Simulation summary

When the band of the Si-O stretch of O bonded to Hf and Si (mixed with the Hf-O stretch of O bonded to Hf and Si; one mode per cell) at the reacting site after the step O-H* + Hf(NEtMe)4 → O-Hf(NEtMe)3* + HNEtMe on Si(100)-(2×1) with 0.5 ML OH and 0.5 ML H (one of each on every dimer, OH all on one side of the row) (1.2 nm² cell) is calculated with rev-vdW-DF2 (remark: not checked against measurements; the product may have lower forms), the IIR per cell (E ⊥ surface) is 180 km/mol.
When the band of the symmetric C-H stretch of CH3 bonded to O (3 modes per cell) at the reacting site after the step O-H* + Hf(OMe)4 → O-Hf(OMe)3* + MeOH on alpha-cristobalite SiO2 (101) surface carrying 4.9 × 10¹⁴ single silanols/cm² (1.6 nm² cell) is calculated with GGA-PBEsol (remark: not checked against measurements; the product may have lower forms; rough, from few k-points), the IR intensity per cell summed over both in-plane directions is 130 km/mol.